First-principles data

[r2SCANh] BaMg₃S₄ (I4̄2m): net magnetic moment μ = 0.00 μB/atom
[hybrid DFT (HSE06)] S₂TlY (R3̄m): average volume per atom = 26.3 Å³/atom
[DFT (r2SCAN)] TiMoPd6 (P63/mmc): average volume per atom = 14.9 Å³/atom
[DFT (r2SCAN)] Sc2MgH6 (P-3m1): heat of formation = -0.55 eV atom⁻¹
[r2SCAN+rVV10] BeCs₂O₄Si (C2): heat of formation = -2.64 eV atom⁻¹
[DFT (PBE)] B₂BaSe₄ (I422): net magnetic moment μ = 0.00 μB/atom
[r2SCAN+rVV10] Bi₂O₈Pd₅ (P4̄m2): heat of formation = -0.80 eV atom⁻¹
[r2SCAN+rVV10] LaNaS₂ (P6₃/mmc): theoretical density = 3.64 g/cm3, energy relative to competing phases = 35 meV/atom, E_coh per atom = 4.98 eV atom⁻¹
[DFT (r2SCAN)] AuCs₂Sn (F4̄3m), spin-paired calculation: theoretical density = 4.60 g/cm3, E_coh per atom = 2.30 eV atom⁻¹
[DFT (PBE)] K₂Sn₄Sr (C2/c), spin-paired calculation: theoretical density = 3.53 g/cm3, E_coh per atom = 2.59 eV atom⁻¹
[r2SCAN+rVV10] CsCu3TiS4 (C222): heat of formation = -0.98 eV atom⁻¹
[DFT (PBE)] B₆NbV₂ (P6/mmm): net magnetic moment μ = 0.00 μB/atom